Computed values

We ran MS1 on rhombohedral BaAl2HfO6 (R32, no. 155) and found that its CBM effective mass is 0.56 mₑ.
We ran DFT-HSE06 on monoclinic Ca5S4Se (C2/m, no. 12) (+2.25% shear strain between [001] and [010]) and found that its mean distance to the closest neighbouring atom is 2.833 Å, its smallest first-neighbour distance of selenium is 2.900 Å and its maximum first-shell bond length around selenium is 2.951 Å.
We ran PBEsol+DMFT on orthorhombic LaNiSn2 (Cmcm, no. 63) (+0.8% biaxial strain in the (001) plane) and found that its maximum long-time d-shell magnetic moment in the paramagnetic phase is 0.062 μ_B, its instantaneous d-shell moment (maximum over sites) is 0.955 μ_B and its ratio of the quasiparticle effective mass to the band mass is 1.132.
We ran PET-MAD-S 1.6 (machine-learned potential) on rhombohedral potassium hexafluorotantalate (R-3m, no. 166) and found that its V/N is 16.5 Å³ per atom.
When rhombohedral Y4Li2InGa (R-3m, no. 166) is calculated with PET-OMat-S (machine-learned potential), the V/N is 24.7 Å³ per atom.
We ran DD-RSH-CAM on monoclinic C5H5NO3S (P21/c, no. 14) (at 6 GPa) and found that its calculated direct band gap is 5.398 eV.
When PdSnS (Pca21) is calculated with LAK (remark: doubtful), the CBM effective mass is 0.18 mₑ.
When tetragonal cesium tetrabromomanganate(II) (I4/mmm, no. 139) is calculated with DFT-PBEsol (remark: not the ground state), the E_f is -1.49 eV per atom.
When trigonal HfWS2Te2 (P3m1, no. 156) is calculated with r2SCAN+rVV10, the near-Fermi-level density of states (DOS, window half-width ≈ 0.2 eV) is 0.227 states/eV per atom.
When Ti6Sc2N (P-3m1) is calculated with DFT-PBEsol (remark: doubtful: the average over energy may be far from the value at the Fermi level itself, and can even change the other way), the near-Fermi-level density of states (DOS, window half-width ≈ 0.2 eV) is 1.107 states/eV per atom.
We ran DFT-PBEsol on orthorhombic TiGa2 (Cmmm, no. 65) (+2.4% uniaxial strain along [010], other dimensions held) and found that its calculated electronic band gap is 0.00 eV.
When GdInS2 (R-3m) is calculated with DFT-PBEsol, the V/N is 25.0 Å³ per atom.
We ran DFT-PBEsol on HfZrMo4O16 (C2/m) (+3% uniaxial strain along [100], other dimensions held) and found that its mean distance to the closest neighbouring atom is 1.788 Å, its smallest first-neighbour distance of zirconium is 2.071 Å and its maximum first-shell bond length around zirconium is 2.085 Å.
We ran DFT-r2SCAN on orthorhombic CaFeSn2 (Cmcm, no. 63) and found that its V/N is 24.7 Å³ per atom.
When monoclinic SrCdSCl2 (P2/m, no. 10) is calculated with rVV10, the hole effective mass (harmonic mean over directions) is 0.677 mₑ, the G_VRH is 12.03 GPa, the VRH Young's modulus is 31.56 GPa and the Poisson's ratio (Hill) is 0.312.
When BiInF6 (R-3) is calculated with DFT-r2SCAN, the calculated electronic band gap is 4.80 eV.
When trigonal Ti2SnPtS8 (P3m1, no. 156) (-1.6% biaxial strain in the (0001) plane) is calculated with GW (G₀W₀@HSE06), the calculated electronic band gap is 1.08 eV.
We ran DFT-PBEsol on trigonal InAlPBi (P3m1, no. 156) and found that its bulk modulus K is 48 GPa.
When trigonal NaBaLaBr6 (P3, no. 143) (+1% biaxial strain in the (0001) plane, other dimensions held) is calculated with DFT-PBEsol, the calculated direct band gap is 3.243 eV.
When BaSbO3 (C2/m) (+0.75% uniaxial strain along [001]) is calculated with DFT-PBEsol, the V/N is 15.1 Å³ per atom.
We ran r2SCAN+rVV10 on Ta5VRhNi (P1) (P1 order with 58% unlike pairs) (remark: doubtful: it includes the strain energy of another functional's geometry) and found that its E_f is -0.19 eV per atom.
We ran DFT-r2SCAN on rhombohedral Y8FeSb3Te4 (R-3m, no. 166) and found that its V/N is 29.1 Å³ per atom.
We ran DFT-PBEsol on monoclinic YAgSe2 (C2/m, no. 12) (+3% biaxial strain in the (100) plane) and found that its V/N is 25.7 Å³ per atom.
We ran DFT (LDA) on tetragonal Fe2Ru9Cu (P4/mmm, no. 123) and found that its total magnetic moment per atom is 0.00 μB per atom.
We ran DFT-HSE06 on orthorhombic W6S3O (Amm2, no. 38) (remark: doubtful: it includes the strain energy of another functional's geometry) and found that its E_f is -0.11 eV per atom.
When orthorhombic Fe2Co3MnNi2 (Cmmm, no. 65) is calculated with PBEsol+DMFT (remark: not the ground state), the calculated electronic band gap is 0.00 eV.
When B8 barium oxide (at 16 GPa) is calculated with DFT-PBEsol, the V/N is 17.4 Å³ per atom.
We ran DFT-r2SCAN on ScYAsSb (R3m) and found that its D_calc is 5.490 g/cc, its mean distance to the closest neighbouring atom is 2.861 Å, its length of lattice vector a is 4.119 Å, its lattice constant c is 20.41 Å and its average distance from the Sc site to its 6 nearest neighbors is 2.868 Å.
We ran DFT (LDA) on tetragonal Sc4In3N7 (I4/mmm, no. 139) (at 3 GPa) and found that its calculated electronic band gap is 0.35 eV.
When trigonal Ga2TeSe (P3m1, no. 156) is calculated with rev-vdW-DF2, the minimum optical phonon frequency ω_min at the Γ point (imaginary modes negative) is 22.27 cm⁻¹.
When monoclinic BeMg2Zn2SeTe4 (Cm, no. 8) is calculated with DFT-PBEsol, the CBM effective mass is 0.18 mₑ.
We ran MACE-MPA-0 (machine-learned potential) on orthorhombic Au2Ag6Bi (Immm, no. 71) (at 3 GPa) and found that its V/N is 18.8 Å³ per atom.